Calculations on one impact of a neutral 15 eV He atom on pristine W(100) (incident along the normal, on a line that passes 1.27 Å from W at the top and 1.01 Å from W 1.5 Å below the top, slab at 0 K, at the moment of the greatest force on the projectile) with r2SCAN molecular dynamics (remark: one trajectory, not a mean) yield a force on the bombarding species of 45.2 eV/Å, a distance r from the incident particle to the nearest W atom of 1.16 Å, an instantaneous penetration depth of the projectile from the topmost host atom (negative above it) of 0.41 Å and a projectile kinetic energy of 1.33 eV.
With r2SCAN molecular dynamics, we obtain for one impact of a neutral 15 eV Ar atom on bare Si(100), with buckled dimers (p(2×2)) (incident along the normal, on a line that passes 1.79 Å from Si at the top and 0.84 Å from Si 1.4 Å below the top, slab at 0 K, at the moment of the greatest force on the projectile) (remark: one trajectory, not a mean) a force on the bombarding species of 10.2 eV/Å, a distance r from the incident particle to the nearest Si atom of 1.97 Å, an instantaneous penetration depth of the projectile from the topmost host atom (negative above it) of -0.03 Å and a projectile kinetic energy of 7.30 eV.